Simulation summary

| formula | symmetry | case | functional | remark | result |
|---|---|---|---|---|---|
| bare (111)-oriented iridium surface | - | C atom (bonded to H and 2 C, and to Ir of the surface) of intact adsorbed acetylacetone (enol), at a coverage of 0.98/nm² | r2SCAN ΔSCF on r2SCAN+rVV10 geometries | not checked against measurements | core-level C 1s binding-energy shift (relative to C bonded to H and 2 C in gaseous Hacac, after adding the adsorbate-free surface's work function) -0.40 eV; initial-state part of the C 1s shift (relative to C bonded to H and 2 C in gaseous Hacac, after adding the adsorbate-free surface's work function) 2.50 eV; final-state (screening) part of the C 1s shift (relative to C bonded to H and 2 C in gaseous Hacac, after adding the adsorbate-free surface's work function) -2.90 eV |
| gaseous YCl3(AsH3)⁻ | - | doublet, anion of: (arsine)trichloroyttrium | ωB97X-D3(BJ) | - | zero-point energy 0.723 eV; ω_min (harmonic) 25 cm⁻¹; harmonic wavenumber of the highest-frequency mode 2298 cm⁻¹ |
| amorphous TiO2 with 4.1 OH per nm² | - | bis(ethylcyclopentadienyl)ruthenium adsorbed on a full inhibitor layer of pyridine (bound by pyridine + H* → C5H6N*; 1.4 per nm²), less one molecule per cell,, 1.46 nm² cell | r2SCAN+rVV10 | one patch of a glass that a learned potential made | d_min(C_molecule–Ti_surface) 3.22 Å; vertical distance of the precursor's Ru above the undisturbed layer's highest heavy atom 2.3 Å; net Bader charge of the adsorbed molecule 0.05 e |
| the reaction C2H5* → C2H4* + H* on Al-terminated θ-CuAl2(001) precovered with 4.1 C2H5 per nm² | - | 1.46 nm² cell | rev-vdW-DF2 | the surface itself rearranges | C-H separation at the saddle point for the dissociating bond 2.00 Å; imaginary frequency of the transition state (magnitude, rigid slab) 172 cm⁻¹; net Bader charge of the adsorbate at the transition state -0.77 e; ZPE correction to Ea,fwd -0.15 eV |
| amorphous oxide with a metal composition of In:Ga:Zn = 1:1:2 | - | Zn atom (bonded to 4 O; 2.34 Å from the defect) at interstitial H (charge -1; as a hydroxyl; nearest metals Zn at 2.3 Å, In at 2.5 Å, In at 2.8 Å, Zn at 2.8 Å and Ga at 3.1 Å) | LAK on r2SCAN geometries | such values missed their lab check; a learned potential made the glass; it may ionize in a larger cell; metals trap two of the electrons, and in HSE06 such forms are almost never as stable as charge +1; includes a lasting rearrangement of the glass | ⁶⁷Zn quadrupole coupling constant (C_Q) -7.7 MHz |
| C2H6* → 2 CH3* on Co/Si-terminated CoSi(100) | - | - | rev-vdW-DF2 | - | C···C distance in the TS, breaking bond 2.06 Å; imaginary frequency of the transition state (magnitude, rigid slab) 549 cm⁻¹; net Bader charge of the adsorbate at the transition state -0.15 e; ZPE correction to Ea,fwd -0.07 eV |
| amorphous Ga-Zn-O with Ga:Zn = 1:2 | - | O atom (neighbours Ga at 1.81 Å (which has 4 O), Zn at 1.91 Å (4 O), Zn at 1.93 Å (4 O); 3.76 Å from the defect) at an O vacancy (charge 0; the missing O was bonded to 2 Ga and 1 Zn; nearest metals Ga at 1.6 Å, Ga at 1.6 Å, Zn at 2.9 Å, Zn at 3.4 Å and Zn at 3.4 Å) | LAK ΔSCF on r2SCAN geometries | not checked against measurements; a learned potential made the glass; includes a lasting rearrangement of the glass | O 1s core-level binding energy shift relative to the O average in the defect-free film 0.15 eV |
| Si(001)-(2×1):H surface, apart from the reacting sites | - | reaction F* + H* → HF(g) (recombinative desorption) at neighbouring atoms of two dimers in one row (Ge-F and Ge-H), surface supercell of 2.36 nm² | transition-state theory on HSE06-D3(BJ)//r2SCAN+rVV10 | r2SCAN+rVV10 missed its lab check on barriers; a state with two lone dangling bonds may have a lower, spin-polarized form; the products lie above the transition state | log10(k/s⁻¹) at 400 °C -0.8; log10(k/s⁻¹) at 600 °C 2.4; log10(k/s⁻¹) at 800 °C 4.4; log10(k/s⁻¹) at 1000 °C 5.8 |
| pristine (100) surface of TiN | - | reaction Zr(NMe2)4 → Zr(NMe2)3* + NMe2* (Zr(NMe2)4 = tetrakis(dimethylamido)zirconium), supercell area of 1.16 nm² | r2SCAN+rVV10 | crowded by its periodic images | atoms-in-molecules (AIM) charge of the reacting Ti atom at the transition state 1.85 e; atoms-in-molecules (AIM) charge of the reacting Zr atom at the transition state 2.09 e |
| Co_3 on Si(100)-(2×1) fully terminated by F at one F per dimer atom | - | putative ground state, reactive adsorption included | r2SCAN+rVV10 | this method missed its lab check; an atom lies within the surface; it reacts with the surface, and a lower structure may well be missing; the reference is hcp Co, though this method puts fcc lower | energy per atom above the bulk-metal reference 1.22 eV |
| a single Pt adatom at a close-packed step of Cu(100) | - | - | transition-state theory on r2SCAN+rVV10 | this method missed its lab check on barriers | Γ_hop per path for step descent at 25 °C 3.3e-15 s⁻¹; Γ_hop per path for step descent at 100 °C 8.3e-10 s⁻¹; Γ_hop per path for step descent at 250 °C 0.0012 s⁻¹; Γ_hop per path for step descent at 400 °C 3.1 s⁻¹ |
| borophosphosilicate glass with three B and two P to 14 Si (modelled as Si28B6P4O75) | - | one CH4 molecule, at one cell's bottleneck, centred 2.88 Å from the nearest atom of the undisturbed glass, closest contact H to O 2.45 Å, at the transition state | r2SCAN+rVV10 | the glass is a bond-switching model; bonds of the glass change; the gas only turns or shifts at the saddle; counted from a lower form of the glass | highest harmonic eigenfrequency of the guest with the glass immobilised 3210 cm⁻¹; 2nd highest harmonic frequency from the guest-only partial Hessian 3150 cm⁻¹; 3rd highest harmonic frequency of the guest (host atoms fixed) 3140 cm⁻¹; 4th highest harmonic eigenfrequency of the guest with the glass immobilised 3040 cm⁻¹; 5th highest harmonic eigenfrequency of the guest with the glass immobilised 1540 cm⁻¹; 6th highest harmonic eigenfrequency of the guest with the glass immobilised 1530 cm⁻¹ |
| Ru(0001) with one hcp-bound O atom per four top-layer Ru atoms (2×2 periodicity) | - | surface Ru atom (bonded to O and 9 Ru, and to O of the adsorbate; 1.1 Å below the adsorbate-free surface's top heavy atom; one of 2 alike) beside intact adsorbed MoO2Cl2, at a coverage of 0.99/nm² | r2SCAN+rVV10 | at best metastable, as a reacted form is lower | Ru-O bond distance 2.03 Å; smallest bond length d(Ru–Ru) 2.52 Å; upper end of the Ru–Ru bond-length range 2.88 Å; substrate–adsorbate bond distance d(Ru–O) 2.16 Å |
| gaseous SOI2 | - | name: diiodooxosulfur | ωB97M-V//ωB97X-D3(BJ) | - | I 5p contribution to the orbital occupied by the extra electron at the optimized anion geometry 91 %; S 3s contribution to the orbital occupied by the extra electron at the optimized anion geometry 5 %; √⟨r²⟩ of the excess-electron orbital at the anion's equilibrium structure 3.0 Å |
| amorphous In-Zn oxide (In:Zn = 1:1) | - | O atom (bonded to 3 In and 1 Zn; 2.88 Å from the defect) at interstitial H (charge -1; as H on metal; nearest metals In at 1.8 Å, Zn at 2.3 Å, Zn at 2.6 Å, Zn at 2.7 Å and In at 3.2 Å) | DFT-r2SCAN | such values missed their lab check; a learned potential made the glass; usually not the lowest form at this charge | C_Q(¹⁷O) -2.33 MHz; quadrupole asymmetry parameter η 0.88 |
| Ba1 Pb1 | Cmcm | c < a < b setting | RPBE + Boltzmann transport with electron-phonon scattering | the same calculation in r2SCAN missed its lab check | ρa(295 K), phonon-limited 50.1 uOhm cm; ρb(295 K), phonon-limited 166 uOhm cm; c-axis phonon-limited resistivity at 295 K 32.3 uOhm cm; resistivity due to phonon scattering at T = 295 K (1/σ_avg, with σ averaged over directions) 52.7 uOhm cm; λ_mfp at 295 K, from ρλ/ρe-ph 8.53 nm |
| Cu2O(100) with 5.6×10¹⁴ cm⁻² bridging OH (copper native oxide model) | - | reaction Mo(MeCp)(CO)2(NO) → Mo(MeCp)(CO)(NO)* + CO (Mo(MeCp)(CO)2(NO) = dicarbonyl(methylcyclopentadienyl)(nitrosyl)molybdenum), supercell area of 1.43 nm² | r2SCAN+rVV10 | this method missed its lab check on barriers | barrier height measured from the adsorbed state 1.39 eV; ΔETS (vs. separated reactants) 0.48 eV |
| a single Rh adatom at an A step (with a square microfacet), with Ti in every second site of its edge, of Rh(111) | - | - | RPBE | the added element's arrangement is assumed | adatom energy at the step bottom relative to the terrace -1.188 eV |
| amorphous Ga-Zn-O with Ga:Zn = 2:1 | - | O atom (neighbours Ga at 1.81 Å (which has 4 O), Ga at 1.84 Å (4 O), Zn at 2.04 Å (4 O)), defect-free quenched configuration #1 | DFT-r2SCAN | not checked against measurements; a learned potential made the glass | O 1s BE shift (initial state only) vs. mean O BE of the defect-free film 0.11 eV |
| pair of neutral Cu and Sr atoms in vacuum | - | sign convention: + for a positive Sr end, state: lowest found | scalar-relativistic r2SCAN | - | electric dipole moment at an internuclear distance of 0.25 Å 1.59 D; electric dipole moment at an internuclear distance of 0.3 Å 6.18 D; electric dipole moment at an internuclear distance of 0.35 Å 5.81 D; electric dipole moment at an internuclear distance of 0.4 Å 4.27 D; electric dipole moment at an internuclear distance of 0.45 Å 2.55 D; electric dipole moment at an internuclear distance of 0.5 Å 1.90 D |
| surface reaction CH3NH* → CH2NH* + H* on the Si-terminated MnP-type RhSi(011) surface (axes b < a < c) | - | - | rev-vdW-DF2 | - | C-H separation at the saddle point for the dissociating bond 1.77 Å; imaginary frequency of the transition state (magnitude, rigid slab) 491 cm⁻¹; net Bader charge of the adsorbate at the transition state -0.78 e; ZPE correction to Ea,fwd -0.13 eV |
| β-Si3N4(0001) (OH: 6.0 nm⁻², NH: 6.0 nm⁻²) | - | etch step (*N)2(*NH)Si(OH) + HF(g) + NH3(g) → (*N)2SiF(OH)···*NH2 + NH3(g) (HF adding across the Si-N back bond (to *NH), with NH3 as the proton's relay), in-plane cell area of 1.50 nm² | r2SCAN+rVV10 | the surface is metastable, as it has a lower form | change in supercell dipole along the outward surface normal, from the pre-reaction surface to the post-reaction surface free of gaseous products 0.35 e Å |
| an isolated pair of neutral C and Cd atoms | - | lowest electronic state found, head-on collision, by centre-of-mass energy | scalar-relativistic ωB97M-V | not checked against measurements | r_min(E = 1 eV) 1.697 Å; r_min(E = 3 eV) 1.562 Å; r_min(E = 10 eV) 1.337 Å; r_min(E = 30 eV) 1.092 Å; r_min(E = 100 eV) 0.831 Å; r_min(E = 300 eV) 0.626 Å |
| the aqueous cleavage of the Si-O bond of SiH2(SiH3)-OH (a cluster model of silicon) by HF with H3O⁺ | - | 3 further explicit waters, etchant at 1 mol/L, its parts already together, associative path | ωB97M-V/C-PCM//B3LYP-D4 | this method missed its lab check; the change with temperature is unreliable | log10 of the reaction rate per bond in 1/s from the Eyring equation at 80 °C with the preassociated etchant complex at 1 M 3.9 |